Simulation summary

According to B3LYP-D4/C-PCM with no outer waters, the [Sr(OH)2(H2O)6] species in an aqueous medium (distorted square antiprismatic, singlet) has a bond length from Sr to hydroxide of 2.488 Å, a shortest bond length from Sr to water of 2.638 Å and a longest bond length from Sr to water of 2.882 Å.